Simulation summary

## SmS2 (P4/nmm, #129)
rVV10 results
heat of formation: -1.8 eV atom⁻¹

## Pb4HgSe5 (R-3m, #166)
HSE06 results
heat of formation: -0.5 eV atom⁻¹

## Y2CuInO5 (P3m1, #156)
r2SCAN+rVV10 results
heat of formation: -2.5 eV atom⁻¹

## Mo2Co5Ni (Amm2, #38)
PBEsol results
heat of formation: -0.1 eV atom⁻¹

## LiGe2P3 (Cc)
LDA results
heat of formation: -0.1 eV atom⁻¹

## SrPtPb (P213, #198)
vdW-DF-cx results
remark: doubtful: it includes the strain energy of another functional's geometry
heat of formation: -0.5 eV atom⁻¹

## In4O3 (I4/mmm, #139)
MACE-MPA-0 (machine-learned potential) results
heat of formation: -0.8 eV atom⁻¹

## ordered Cd0.2Zn0.8S0.6Te0.4 (Imm2, #44)
PBEsol results
heat of formation: -0.6 eV atom⁻¹

## MgScS2 (R-3m)
PBEsol results
heat of formation: -1.7 eV atom⁻¹

## ordered TaIr6Al0.5Ga0.5 (I4/mmm, #139)
PBEsol results
heat of formation: -0.5 eV atom⁻¹

## InGa4AlN6 (Pmm2, #25)
LDA results
remark: doubtful: it includes the strain energy of another functional's geometry
heat of formation: -0.8 eV atom⁻¹

## Sc4HfTaCo6 (I4/mmm, #139)
PBEsol results
heat of formation: -0.3 eV atom⁻¹

## Al5GaPN2Sb3 (Cm, #8)
SevenNet-0 (machine-learned potential) results
heat of formation: -0.3 eV atom⁻¹

## ScC2 (C2/c, #15)
rMS-RPBEl results
remark: doubtful: it includes the strain energy of another functional's geometry
heat of formation: -0.2 eV atom⁻¹

## BaYLiSe3 (Cmcm, #63)
PBEsol results
heat of formation: -1.8 eV atom⁻¹

## Ru5Ni2Si2Ge2 (P3m1, #156)
revTPSS results
remark: doubtful: it includes the strain energy of another functional's geometry
heat of formation: -0.3 eV atom⁻¹

## AlAsSiS (P3m1)
optB88-vdW results
remark: doubtful: it includes the strain energy of another functional's geometry
heat of formation: -0.6 eV atom⁻¹

## Mg3AlB8 (P6/mmm, #191)
LDA results
remark: doubtful: it includes the strain energy of another functional's geometry
heat of formation: -0.2 eV atom⁻¹

## Ta6CP5 (Amm2, #38)
optPBE-vdW results
heat of formation: -0.3 eV atom⁻¹

## CuSnSb (I4mm, #107)
r2SCAN+SOC results
remark: doubtful: it includes the strain energy of another functional's geometry
heat of formation: 0.3 eV atom⁻¹

## FeAg3 (Pm-3m, #221)
WC results
remark: not the ground state
heat of formation: 0.4 eV atom⁻¹

## TiPtO4 (Imm2, #44)
LDA results
remark: doubtful: it includes the strain energy of another functional's geometry
heat of formation: -2.1 eV atom⁻¹

## VPt3Se6Te2 (P3m1, #156)
rev-vdW-DF2 results
heat of formation: -0.4 eV atom⁻¹

## Y3Ga2PbGe (Cm)
r2SCAN+SOC results
heat of formation: -0.8 eV atom⁻¹

## TiSHI (R3m, #160)
SevenNet-l3i5+D3(BJ) (machine-learned potential) results
heat of formation: -1.0 eV atom⁻¹

## CoAu3Sn4 (P-3m1, #164)
PBEsol results
heat of formation: -0.2 eV atom⁻¹

## β-MoGe2 (I4/mmm)
r2SCAN+SOC results
heat of formation: -0.1 eV atom⁻¹

## MgSc2Pb2 (P4/mbm, #127)
SCAN results
remark: doubtful: it includes the strain energy of another functional's geometry
heat of formation: -0.5 eV atom⁻¹

## B3AlN2As2 (Pm, #6)
LAK results
remark: doubtful: it includes the strain energy of another functional's geometry
heat of formation: -0.2 eV atom⁻¹

## Fe3Pt12Cu (P4/mmm, #123)
LDA results
remark: not the ground state; doubtful: it includes the strain energy of another functional's geometry
heat of formation: -0.1 eV atom⁻¹

## Nb3WS6 (R3, #146)
r2SCAN results
heat of formation: -1.0 eV atom⁻¹

## Sr4GeS5 (I4/m)
PBEsol results
heat of formation: -1.8 eV atom⁻¹